First-principles data

formula	space group	case	method	remark	result
α-Al2O3	-	P_O center, overall spin moment 1 μB when the defect charge is +4, 0 μB when it is +3	r2SCAN meta-GGA	it has rearranged away from the named sites; an unsure charge correction; such values missed their lab check	E(q = +4, R_eq of q = +3) − E(q = +4, R_eq of q = +4) 1.63 eV; Huang–Rhys S of the final charge state +4 after a vertical transition at the geometry of charge state +3 31; effective mode energy in charge state +4, one-dimensional +4/+3 configuration coordinate 45 meV; E(q = +3, R_eq of q = +4) − E(q = +3, R_eq of q = +3) 1.73 eV; Huang–Rhys S of the final charge state +3 after a vertical transition at the geometry of charge state +4 29; effective mode energy in charge state +3, one-dimensional +4/+3 configuration coordinate 52 meV
monoclinic HfO2	P21/c	interstitial Ti, net spin 1 μB at charge +1 and 0 μB at charge 0	HSE06 hybrid DFT	the spin is unsure; such values missed their lab check	E(q = +1, R_eq of q = 0) − E(q = +1, R_eq of q = +1) 0.84 eV; Huang–Rhys S of the final charge state +1 after a vertical transition at the geometry of charge state 0 26; effective mode energy in charge state +1, one-dimensional +1/0 configuration coordinate 25 meV; E(q = 0, R_eq of q = +1) − E(q = 0, R_eq of q = 0) 0.73 eV; Huang–Rhys S of the final charge state 0 after a vertical transition at the geometry of charge state +1 21; effective mode energy in charge state 0, one-dimensional +1/0 configuration coordinate 25 meV